Computed values

## a-InGaZnO4 with OH (reconstructed), OH → Cl at 5.2 nm⁻², recoil ejection of GaCl from the surface, kick along the outward normal to the group GaCl as a whole with ligands that it shared with its neighbours, which has 3 Ga-O and 1 Cl-In bonds to the surface and whose Ga lies 3.27 Å below the highest atom, 1.16 nm² cell at 0 K
PBEsol on r²SCAN geometries results
remark: not checked against measurements; a learned potential made the glass
frozen-atom removal energy (to take neutral GaCl far away with every atom frozen): 8.43 eV

## In-Ga-Zn oxide (amorphous, 3:1:1 metal atomic ratio), O atom (neighbours Ga at 1.88 Å (which has 4 O), In at 2.16 Å (5 O), In at 2.19 Å (3 O), In at 2.40 Å (6 O); 2.51 Å from the defect) at an O vacancy holding two H (charge 0; as two H on metals; the missing O was bonded to 2 In and 1 Ga; nearest metals In at 1.8 Å, Ga at 2.0 Å, In at 2.9 Å, Zn at 3.1 Å and In at 3.3 Å)
HSE06 on r²SCAN geometries results
remark: such values missed their lab check; a learned potential made the glass; includes a lasting rearrangement of the glass; the sign means little, as η is near 1
quadrupole coupling C_Q of ¹⁷O: 2.24 MHz
field-gradient asymmetry η: 0.96

## 4H-silicon carbide, Rh at the Si position, 4H polytype, charge +1, on the Si site with 4 C at 1.89 to 1.90 Å, atom: Si with 4 C at 1.88 to 1.90 Å, 3.1 Å from the defect
HSE06 ΔSCF on r²SCAN geometries results
remark: such values missed their lab check; the frozen core may make Si's shifts 10 to 20% too large
core-level Si 2p binding-energy shift (relative to the same site in the perfect crystal): 0.36 eV
core-level Si 2p binding-energy shift (relative to the mean over Si's sites in the perfect crystal): 0.38 eV

## LiF(100), ligand transfer F* + SiBr(CH3)3 → Br* + SiF(CH3)3, which hands Br to a top Li atom (originally bonded to 5 F), 1.18 nm² surface cell
ωB97M-V//r²SCAN+rVV10 results
remark: r2SCAN+rVV10 missed its lab check on barriers; the product has a lower form
overall barrier (largest rise from any state to a later one, desorption included): 1.68 eV

## an O vacancy near the interface of amorphous Al2O3 on monolayer MoS2, 4.4 Å into the amorphous Al2O3 from interface 1, at a site bonded to 3 Al
HSE06+D3(BJ) results
remark: one site in one model
net spin moment (charge state 0): 0.00 μB
shortest distance across the vacancy, Al-Al (charge state 0): 2.65 Å

## α-quartz silica, Li at an interstitial site next to S at the O position, net spin moment: 0 μB for charge +1, 1 μB for charge 0
HISS results
remark: one charge is never the lowest (negative U); the pair isn't bound at some charges; such values missed their lab check
relaxation energy (charge +1, from the geometry of charge 0): 5.00 eV

## gaseous GaH3(PMe3), name: trihydrido(trimethylphosphine)gallium
G0W0@ωB97X-D3(BJ)//ωB97X-D3(BJ) results
remark: not checked against measurements
binding energy of occupied level 2 (counted from the highest, with levels of like energy grouped): 9.8 eV
binding energy of occupied level 3 (counted from the highest, with levels of like energy grouped): 12.8 eV
binding energy of occupied level 4 (counted from the highest, with levels of like energy grouped): 14.3 eV
binding energy of occupied level 5 (counted from the highest, with levels of like energy grouped): 14.5 eV
binding energy of occupied level 6 (counted from the highest, with levels of like energy grouped): 15.0 eV
binding energy of occupied level 7 (counted from the highest, with levels of like energy grouped): 15.7 eV

## baddeleyite-type hafnium oxide, Nb at the Hf position next to In at the Hf position, charge +1, spin 1/2, about C1 symmetry, nucleus: O with 3 Hf at 2.04 to 2.15 Å, 2.73 Å from the atom with the most spin
r²SCAN on HSE06 geometries results
quadrupole coupling eQVzz/h of ¹⁷O: -1.59 MHz
net spin on the atom (in its Voronoi cell): 0.081 electrons

## oxygen vacancy in amorphous In–Zn–O (In:Zn = 1:1), mean value for 3 oxygen sites, each 4-fold coordinated by indium
HSE06 results
remark: a learned potential made the glass; not checked against measurements; the RPA puts such levels lower in energy; leaves out sites that trap nothing; some of its traps are shallow in r2SCAN, and may ionise in a larger cell
transition level below conduction band (+2/0, after any downhill hop at each charge): -0.36 eV

## In-Ga-Zn oxide (amorphous, 1:3:2 metal atomic ratio), O atom (bonded to 2 Ga and 2 Zn; 3.34 Å from the defect) at an O vacancy with one H 3.8 Å away (charge -1; as H on metal; the missing O was bonded to 3 Ga; the metals nearest to the vacant site are Ga at 1.4 Å, In at 2.1 Å, Zn at 2.4 Å, Ga at 3.3 Å and Ga at 3.4 Å)
r2SCAN results
remark: not checked against measurements; a learned potential made the glass; metals trap two of the electrons, and in HSE06 such forms are almost never as stable as charge +1; without the cell's charged background, about 0.2 eV higher per unit of positive charge; with the core hole its sign may differ
initial-state O 1s binding-energy shift (relative to its element's mean in the defect-free film): -0.42 eV
initial-state O 1s binding-energy shift (relative to the same atom without the defect): -0.09 eV

## Ni(TMEDA)Cl2* + AlI2* → Ni(TMEDA)Cl* + AlClI2* on Al-terminated NiAl(100), tmeda: tetramethylethylenediamine
optB88-vdW//rev-vdW-DF2 results
remark: this method puts whole depositions too far uphill; an adsorbate has partly split
reaction energy (each species adsorbed separately): -0.20 eV

## amorphous GaZnO_x (Ga/Zn = 5/1), O atom (neighbours Ga at 1.89 Å (which has 4 O), Ga at 1.93 Å (4 O), Ga at 2.07 Å (4 O); 3.15 Å from the defect) at an O vacancy (charge +2; the missing O was bonded to 2 Ga and 2 Zn; nearest metals Ga at 2.2 Å, Ga at 2.4 Å, Zn at 2.5 Å, Zn at 2.8 Å and Ga at 3.4 Å)
HSE06 ΔSCF on r²SCAN geometries results
remark: not checked against measurements; a learned potential made the glass; without the cell's charged background, about 0.2 eV higher per unit of positive charge
core-level O 1s binding-energy shift (relative to its element's mean in the defect-free film): 0.90 eV

## In-substituted GaN in the layered hexagonal phase, kept flat, with In at 8.33% cation-site occupancy, wz (0001) in-plane lattice, ε∥ = -3%, 1 SQS, Ga44In4N48
r²SCAN+rVV10 results
volume per cation site: 24.74 Å³
c/a ratio: 1.899
mean in-plane stress (positive if tensile): -15.1 GPa

## alpha-alumina in R-3c, Tc at the Al position, charge +3, spin 1/2, about C1 symmetry, nucleus: O with 1 Tc at 1.84 Å and 3 Al at 1.93 to 2.16 Å, 1.84 Å from the atom with the most spin
HSE06 results
principal ¹⁷O hyperfine value (smallest in size): 7.45 MHz
principal ¹⁷O hyperfine value (middle in size): 16.5 MHz
principal ¹⁷O hyperfine value (largest in size): -34.8 MHz
core-polarization part of the isotropic ¹⁷O hyperfine coupling: 7.97 MHz

## gas-phase protolysis NbCp(CO)4 + N2H4 → Nb(NH2NH)(CO)4 + CpH
ωB97M-V//ωB97X-D3(BJ) results
Eckart tunneling factor at the highest transition state (100 °C): 1
Eckart tunneling factor at the highest transition state (200 °C): 1
Eckart tunneling factor at the highest transition state (300 °C): 1
Eckart tunneling factor at the highest transition state (400 °C): 1

## amorphous SiOₓ with x = 1.75 (modelled as Si40O70), reaction Si-O + HBr → Si-Br + H-O of one molecule with one Si-O bond, at one 1.63 Å bond picked for a low transition state, with the attacked Si bonded to 3 O and 1 Si, and the leaving O to 2 Si at an angle of 129° to the bond
r²SCAN+rVV10 results
remark: the glass is a bond-switching model; the highest of 2 saddles; rough, as the saddle's unstable mode wasn't resolved
zero-point correction to the transition-state energy (relative to the free gas and the empty glass): 0.15 eV

## Sc-doped orthorhombic Pbcn Hf0.75Zr0.25O2 with 6.25% of cation sites doped and charge-compensating O vacancies on 1.56% of O sites, zero external stress, random alloy modelled by one Hf23Zr7Sc2O63 SQS
r2SCAN results
remark: not checked against measurements
shortest edge of the pseudocubic cell: 4.933 Å
middle edge of the pseudocubic cell: 5.226 Å
longest edge of the pseudocubic cell: 5.713 Å

## the reaction SiH3Br* → SiH3* + Br* on Si-terminated ZrSi2(021) (axes c < a < b)
RPBE//rev-vdW-DF2 results
activation barrier from the adsorbed reactant: 0.25 eV
energy of the transition state relative to the gas-phase reactant: 0.31 eV

## interface-adjacent O vacancy for o-HfO2(100) on a-SiO2, 0.6 Å from interface 1 in a-SiO2, coordinated by 1 Hf and 1 Si
HSE06 results
remark: one site in one model; the carrier is trapped on other atoms nearby; not converged with the cell's size; this method missed its lab check; includes rebonding
mass-weighted displacement ΔQ between the charge states (0/-2): 10.5 amu^½ Å

## the aqueous cleavage of the Ge-O bond of Ge(OH)3-OSiH3 (a cluster model of SiGe's oxide) by HF, 2 further explicit waters, etchant at 1 mol/L, associative path
ωB97M-V/SMD//B3LYP-D4 results
remark: this method missed its lab check
Gibbs energy barrier at 25 °C (largest rise from the reactants or any minimum reached first): 36.0 kJ/mol
log10 of the Eyring rate per bond in s⁻¹ (25 °C, 1 mol/L of etchant): 6.5
log10 of the second-order Eyring rate constant per bond in L mol⁻¹ s⁻¹ (25 °C, dilute limit): 6.5

## AlH3(N(CH3)3) adsorbed on Ir(111) precovered with 2.5 Me-amd per nm², 1.61 nm² cell, Me-amd: N,N'-dimethylacetamidinate
r²SCAN+rVV10//rev-vdW-DF2 results
remark: the same calculation in rev-vdW-DF2 missed its lab check on clean surfaces; it may split as it lands; the clean surface's cell may differ in width
change in adsorption energy from the clean surface (positive if weaker): 1.09 eV

## aqueous Si-O scission with HF as the etching species (Si(OH)3-OSi(OH)3 cluster for SiO2), 1 extra explicit H2O, etchant concentration 1 mol/L, stepwise via adduct
r²SCAN-D4/SMD//B3LYP-D4 results
remark: this method missed its lab check
Gibbs energy of the third intermediate relative to the separated reactants (adduct, 25 °C): 31.1 kJ/mol
Gibbs energy of the product complex relative to the separated reactants (25 °C): 0.5 kJ/mol

## titanium in P63/mmc, interstitial Ni (Ni_i) diffusion
r2SCAN results
remark: not checked against measurements; activation energies built on it missed their lab check
migration barrier (along [001]): 0.06 eV

## Si(100)-2×1 with the dangling bond of every dimer atom saturated by one Cl, etch step (*Ge)(*Si)SiCl2 + Cl2(g) → (*Ge)SiCl3 + *SiCl (Cl2 breaking the Si-Si back bond; once the site has reacted with 1 Cl2; Ge in place of one of the site's Si neighbours), 1.18 nm² surface cell
RPBE//r²SCAN+rVV10 results
remark: not checked against measurements; includes the strain of a crowded layer
reaction energy (from the separated reactants to the product): -0.90 eV
reaction energy (from the separated reactants to the product, at the best site found): -1.49 eV

## In-Ga-Zn oxide (amorphous, 2:1:2 metal atomic ratio), O atom (bonded to 2 In and 1 Ga; 3.49 Å from the defect) at an O vacancy holding two H (charge +2; as one H on metal and a hydroxyl; the missing O was bonded to 2 In and 1 Zn; nearest metals In at 1.8 Å, Zn at 2.5 Å, Zn at 2.7 Å, In at 2.8 Å and Zn at 3.2 Å)
HSE06 on r²SCAN geometries results
remark: such values missed their lab check; a learned potential made the glass; the structure isn't a minimum in HSE06; includes a lasting rearrangement of the glass
quadrupole coupling C_Q of ¹⁷O: 5.65 MHz

## tetragonal (P42/nmc) HfO2 with La on 12.5% of the cation sites and Mo on 6.25% of the cation sites, stress-free, one quasi-random Hf26La4Mo2O64 cell
HSE06 results
remark: not checked against measurements; the tetragonal cell is distorted, and is tetragonal only on average
mean optical permittivity: 4.44

## hydroxylated β-Ga2O3(010), with 5.8 terminal OH and 5.8 bridging OH per nm², etch step *Ga + *OH + HF(g) + HF(g) → *Ga-F + HF(g) + H2O(g) (HF turning OH into H2O, with a second HF as the proton's relay), 1.37 nm² cell
RPBE//r²SCAN+rVV10 results
remark: not checked against measurements; a higher saddle may lie on the way; the saddle covers only a later part of the step; the saddle covers only part of the step
reverse barrier (from the adsorbed products): 0.33 eV

## alpha-gallium nitride, Li at the Ga position next to F at the N position, charge +1, spin 1/2, about Cs symmetry, nucleus: N with 4 Ga at 1.94 to 1.95 Å, 3.0 Å from the atom with the most spin
DD-PBE0 on HSE06 geometries results
isotropic ¹⁴N hyperfine coupling a: 3.01 MHz
axial ¹⁴N hyperfine coupling b (A∥ = a + 2b): 2.92 MHz
quadrupole coupling eQVzz/h of ¹⁴N: 0.44 MHz
net spin on the atom (in its Voronoi cell): 0.052 electrons

## osmium monosilicide in Pm-3m, unsupported (110) film with a thickness of 1.46 nm, made, 7 atomic layers thick, [001] transport at 300 K, states projected onto atom-centered spheres
r2SCAN results
share of the ballistic conductance (layer 1 from the top, Os/Si): 25.5 %
share of the ballistic conductance (layer 2 from the top, Os/Si): 10.9 %
share of the ballistic conductance (layer 3 from the top, Os/Si): 9.6 %
share of the ballistic conductance (layer 4 from the top, Os/Si): 7.8 %
share of the ballistic conductance (layer 5 from the top, Os/Si): 9.6 %
share of the ballistic conductance (layer 6 from the top, Os/Si): 10.9 %

## HZO in Pc, vacancy on the O sublattice next to W at the Hf position, polar orthorhombic phase, alternating Hf/Zr (001) layers, charge state -2, O site coordinated by 2 Zr (2.04–2.16 Å) and 1 Hf (2.13 Å)
r2SCAN results
remark: such values missed their lab check, which had only other elements
initial-state Zr 3d binding-energy shift from the perfect crystal (one atom 2.2 Å from the defect's centre): -1.27 eV
initial-state Zr 3d binding-energy shift from the perfect crystal (one atom 2.5 Å from the defect's centre): -0.85 eV
initial-state Hf 4f binding-energy shift from the perfect crystal (one atom 3.2 Å from the defect's centre): -0.33 eV
initial-state Zr 3d binding-energy shift from the perfect crystal (one atom 4.9 Å from the defect's centre): -0.42 eV

## the reaction 1/2 [Cu(Me-amd)]2(g) + HCOOH(g) → Cu(s) + HMe-amd(g) + CO2(g) + 1/2 H2(g), HMe-amd: N,N'-dimethylacetamidine, Me-amd: N,N'-dimethylacetamidinate
CCSD(T) with measured sublimation enthalpies results
reaction enthalpy at 298 K: -0.31 eV

## wurtzite aluminum nitride, H at an interstitial site next to Ca at the Al position, net spin moment: 1 μB for charge +1, 0 μB for charge 0
r2SCAN results
remark: this method missed its lab check
transition level above valence band (+1/0): 0.05 eV
transition level below conduction band (+1/0): 4.86 eV